DFT results

formula & symmetry & system & theory & result & expt. \\
\hline
Cu2NiMn3O8 & R-3m & - & r²SCAN & maximum on-site magnetic moment 2.67 μB; saturation magnetic polarisation J$_{s}$ 0.58 T; energy of the lowest non-ferromagnetic order relative to the ferromagnetic state -39 meV per magnetic atom & CuNi0.5Mn1.5O4 (alloy, spinel): saturation moment per atom = 0.45 μB (4.2 K) \\
InHf$_{2}$C MAX phase & - & wavelength: 633, thickness: 10 & r²SCAN, for the best-conducting or the mean polarisation & first plasmon energy E$_{p}$ (best-conducting or mean polarisation) 15.52 eV & - \\
Fe$_{4}$Cu$_{2}$Cs$_{4}$O$_{9}$ & C2, monoclinic & - & r²SCAN & formation energy per atom -1.5 eV/atom & - \\
YbB$_{2}$C$_{2}$ & P4/mbm, tetragonal & - & r²SCAN & net magnetic moment μ 0.1 μ_B/atom & - \\
PdLi$_{2}$F$_{5}$ & I4/m, tetragonal & - & r²SCAN & density 3.77 g/cc; E$_{compound}$ − E$_{competing}$ phases 110 meV atom⁻¹; atomisation energy per atom 3.69 eV/atom & - \\
ReLiO$_{3}$ & Pnma, orthorhombic & - & r²SCAN & maximum on-site magnetic moment 0.58 μB; saturation magnetic polarisation J$_{s}$ 0.00 T; magnitude of the spin polarization at the Fermi level 0.0 %; energy of the lowest non-ferromagnetic order relative to the ferromagnetic state -42.9 meV per magnetic atom & - \\
NiOBr & Pmmn, orthorhombic & - & r²SCAN+rVV10 & density 5.36 g/cc; E$_{compound}$ − E$_{competing}$ phases 93 meV atom⁻¹; atomisation energy per atom 3.84 eV/atom; density of states at the Fermi level 0.29 per eV per atom & - \\
AgDySb$_{2}$ & P4/nmm, tetragonal & - & GGA-PBE & formation energy per atom -0.6 eV/atom & - \\